DFT results

PBEsol ΔSCF on r2SCAN+rVV10 geometries gives a surface Si atom (bonded to H and 3 Si; 0.5 Å below the adsorbate-free surface's top heavy atom) beside intact adsorbed SiHMe3 on bare (100)-oriented silicon surface with asymmetric dimers in a primitive (2×2) pattern (adsorbed at an areal density of 0.85/nm²) (remark: its lab check passed, but had no case like this) a core-level Si 2p3/2 binding energy (from the vacuum level of the adsorbate-free surface, calibrated to one measured line) of 104.92 eV and a core-level Si 2p3/2 binding-energy shift (relative to the substrate's own line) of 0.58 eV. B3LYP-D4/C-PCM gives the fifth transition state in the aqueous cleavage of the Si-N bond of Si(NH2)3-NHSiH3 (a cluster model of silicon nitride) by two HF (3 further explicit waters, etchant at 1 mol/L, its parts already together, associative path; at this point: H transfer) a Si-N distance (bond to the leaving group) of 1.955 Å and a magnitude of the imaginary frequency of 1035 cm-1. HSE06-D3(BJ)//r2SCAN+rVV10 predicts that the ligand transfer F* + SiCl4 → Cl* + SiFCl3, which hands Cl to the added Hf atom (originally bonded to 6 F) on HfF₄ (100) with one HfF₄ unit added (surface unit cell of 1.52 nm²) (remark: r2SCAN+rVV10 missed its lab check on barriers) has an activation barrier (from the adsorbed state) of 0.67 eV, a transition-state energy (relative to the separated reactants) of 0.12 eV, a reverse barrier (from the adsorbed products) of 0.86 eV and an overall barrier (largest rise from any state to a later one, desorption included) of 0.67 eV. hybrid DFT (HSE06) gives a Ga vacancy with added 2 H near the interface of amorphous SiO2 on amorphous InGaZnO4 (model 2) (2.4 Å into the amorphous InGaZnO4 from interface 1) (remark: one site in one model; this method missed its lab check) an isotropic O-17 hyperfine coupling of the atom with the most spin (charge state +3) of -42.6 MHz. RPBE//rev-vdW-DF2 gives the reaction CH3CH(CH3)NH2* → CH3CH(CH3)NH* + H* on Al-terminated θ-CuAl2(001) an activation barrier from the adsorbed reactant of 0.98 eV and an energy of the transition state relative to the gas-phase reactant of 0.45 eV. RPBE predicts that Zn at the (10-13)[1-210] symmetric tilt grain boundary in hcp Ru (1.5 solute atoms per nm²) (remark: the same calculation in r2SCAN missed its lab check) has a segregation energy from its most stable site in bulk Ru (negative if bound) (most stable site) of -0.60 eV. hybrid DFT (HSE06) predicts that a substitutional As impurity at the O site in Dy₂O₃ in Ia3̄ (remark: an unsure finite-size correction; the host's gap may be too narrow; not checked against measurements; 4f levels left out) has a transition level above valence band (+5/+3) of 1.87 eV and a transition level below conduction band (+5/+3) of 3.61 eV. PBE0-D3(BJ)/SMD//B3LYP-D4 gives the aqueous reaction of [BF₃-F]⁻ with H₃O⁺ that splits the B-F bond by acid hydrolysis (3 extra explicit H2O, [etchant] = 1 M, direct route, no adduct) (remark: this method missed its lab check; the change with temperature is unreliable) a log10 of the Eyring rate per bond in s⁻¹ (80 °C, 1 mol/L of etchant) of -7.0 and a log10 of the Eyring rate per bond in s⁻¹ (160 °C, 1 mol/L of etchant) of -4.6.